Calculated properties

1. substitutional Zr on an Al site near the amorphous ZrO₂/amorphous Al₂O₃ interface, at a depth of 1.0 Å in amorphous Al₂O₃ from interface 1, 5-fold coordinated by O: r2SCAN (remark: one site in one model; a metastable level in HSE06; the glass itself may hold the carrier; the same calculation in HSE06 missed its lab check) trap energy ET − EV for the +1/0 transition, with respect to the a-ZrO₂ valence band 3.92 eV
2. an O vacancy near the interface of amorphous ZrO2 on amorphous SiO2, 4.1 Å into the amorphous SiO2 from interface 2, at a site bonded to 2 Si: r2SCAN (remark: one site in one model; a metastable level in HSE06; the same calculation in HSE06 missed its lab check) trap energy ET − EV for the +1/0 transition, with respect to the a-ZrO₂ valence band 0.64 eV